Formula  Symmetry  Method  Remark  E_form [eV per atom]
Ag2HfCl6  R-3  HSE06+D3(BJ)  -  -1.4
PdSiS4  P2/m  DFT-LDA  -  -0.7
AlCo2Fe2  R-3m  DFT (PBEsol)  -  -0.2
zirconium(IV) nitride  R-3m  DFT-LDA  doubtful: it includes the strain energy of another functional's geometry  -2.1
ZnRu3Hf8  P4/mmm  MACE-MPA-0 (machine-learned potential)  -  -0.4
HfAg3F7  Cm  SevenNet-0 (machine-learned potential)  -  -2.3
LiScBaTe3  P21/m  PET-MAD-S 1.6+D3(BJ) (machine-learned potential)  -  -1.6
SnCo2Pt5  I4/mmm  MACE-MPA-0 (machine-learned potential)  -  -0.2